Formula, Symmetry, System, experiment, Functional, Remark, Result
Ba₃Lu₂Se₆, "I4/mmm, No. 139", -, -, PBEsol, -, conduction-band effective mass 0.81 m_e
titanium dioxide, "Pna2₁, No. 33", -, "TiO2 (rutile, P42/mnm): highest zone-centre phonon = 826 cm⁻¹ (B2g, highest Raman-active mode)", PBEsol, without LO-TO splitting, highest-frequency Γ mode without LO–TO splitting 995 cm⁻¹
Ga₂InPSb₂, "P3m1, No. 156", at 2 GPa, -, HSE06, -, theoretical bandgap 0.00 eV
lithium aluminate, "I4̄2d, No. 122", -, -, PBEsol, without LO-TO splitting, highest-frequency Γ mode without LO–TO splitting 751 cm⁻¹
Au₂InSb, "Pm, No. 6", -0.75% axial strain in the [010] direction, -, HSEsol+SOC, doubtful: it relaxed to a cell whose proportions differ from the given one's by over 8%, theoretical bandgap 0.00 eV
Cu₄Sn, "I4/m, No. 87", +1.6% equibiaxial strain in (001), -, optB88-vdW, -, electronic DOS in a window of about ±0.2 eV centered on the Fermi energy 0.275 states/eV per atom; average in-plane stress (tensile positive) 0.928 GPa
AsLa₂S, "P4/mmm, No. 123", -, -, r²SCAN+D3(BJ), -, theoretical bandgap 0.00 eV
Cl₂CuK, "R3̄m, No. 166", -1% equibiaxial strain in (0001), -, PBEsol, -, low-frequency dielectric constant 3.5
In₂PbRb₂Sn, "P4mm, No. 99", -, -, LDA, doubtful, electronic DOS in a window of about ±0.4 eV centered on the Fermi energy 0.312 states/eV per atom
AsCd₂Ge₂P₃, "C2, No. 5", +2% axial strain along [100] at fixed cross-section, -, PET-OMat-S (machine-learned potential), -, "elastic strain energy 2.862 meV atom⁻¹; uniaxial stress (+ tensile, − compressive) 1.888 GPa"
Ag₂K₂S₄Zr, "C222, No. 21", -, -, r²SCAN, -, harmonic average of the effective mass of holes over crystal directions 0.856 m_e
As₃Ga₂In₂N, "Cm, No. 8", -, -, r²SCAN, without LO-TO splitting, highest-frequency Γ mode without LO–TO splitting 558 cm⁻¹